Computed values

Q: What does r²SCAN give for monoclinic MoV3S6Se2 in C2/m, No. 12?
A: The density is 4.607 g/cm³, the mean distance to the nearest neighbour is 2.384 Å, the lattice constant a is 11.61 Å, the lattice constant b is 6.787 Å, the lattice constant c is 6.664 Å and the β of the conventional cell is 124.7 °.

Task: estimate the r²SCAN result for AlAsS2 in P2/c (at 6 GPa).
Answer: lattice constant a 7.818 Å, lattice constant b 3.324 Å, lattice constant c 5.774 Å, density 3.795 g/cm³, mean distance to the nearest neighbour 2.362 Å and shortest distance from As to its first shell of neighbours 2.471 Å

Task: estimate the PBEsol result for orthorhombic MnFeCd in Pnma, No. 62 (keeping the MnFeGa lattice) (remark: doubtful).
Answer: magnetic moment 0.2 μB per atom

Task: estimate the PBEsol result for a 2D slab of ordered W0.5Mo0.5O3 (under an in-plane biaxial strain of +1.6%) (remark: doubtful).
Answer: electron affinity 6.8 eV

Task: estimate the G0W0+BSE result for AgNCO in Pm.
Answer: reflectance at 589 nm 13.45 % and refractive index at 589 nm 2.159

Task: estimate the r²SCAN result for tetragonal Nb4Sn3 in I4/mmm, No. 139.
Answer: density 8.806 g/cm³, mean distance to the nearest neighbour 2.926 Å, lattice constant a 3.604 Å, lattice constant c 21.13 Å and mean distance from the Sn site to its 10 nearest neighbours 2.998 Å

Task: estimate the r²SCAN result for orthorhombic VNi5 in Cmmm, No. 65.
Answer: density of states within about 0.2 eV of the Fermi level 1.052 states/eV per atom

Q: What does SevenNet-l3i5 (machine-learned potential) give for trigonal BaSrSc4O8 in P-31m, No. 162?
A: The lowest optical phonon at the zone centre (negative if imaginary) is -47.78 cm⁻¹.

Q: What does PBEsol give for ZnSiO3 in R32 (remark: doubtful)?
A: The hole mass (harmonic mean over directions) is 1.279 m_e.

Q: What does rev-vdW-DF2 give for 1T-ZrS2?
A: The shear modulus (Hill average) is 26.07 GPa, the Young's modulus (Hill average) is 63.41 GPa, the elastic constant C11 is 135.0 GPa, the elastic constant C12 is 26.38 GPa and the elastic constant C13 is 8.47 GPa.

Q: What does PBEsol give for cubic PbSnBi2 in Fm-3m, No. 225?
A: The formation energy is 0.0 eV per atom.

Task: estimate the PET-OMAD-S (machine-learned potential) result for trigonal PbCd3SSe3 in P3m1, No. 156.
Answer: formation energy -0.5 eV per atom

Q: What does PBEsol give for rhombohedral Ag3SnF7 in R3m, No. 160?
A: The onset of strong absorption (10 per μm) is 3.347 eV, the reflectance at 589 nm is 10.83 %, the refractive index at 589 nm is 1.939, the extinction coefficient at 589 nm is 0.246, the refractive index at 193 nm is 1.773 and the extinction coefficient at 193 nm is 0.447.

Task: estimate the PBEsol result for orthorhombic LaYScGaC in Pmmm, No. 47 (biaxially strained by -0.8% in the (001) plane).
Answer: density of states within about 0.4 eV of the Fermi level 0.554 states/eV per atom, energy relative to the unstrained cell 1.631 meV/atom and mean in-plane stress, positive in tension -1.253 GPa

Task: estimate the PET-OMat-S (machine-learned potential) result for tetragonal Dy2BiO2 in I4/mmm, No. 139 (under 2.5 GPa).
Answer: volume 20 Å³ per atom

Task: estimate the LDA result for rhombohedral HgInAsSe in R3m, No. 160.
Answer: reflectance at 589 nm 39.23 %, refractive index at 589 nm 3.308, extinction coefficient at 589 nm 1.793, refractive index at 193 nm 1.483 and extinction coefficient at 193 nm 2.061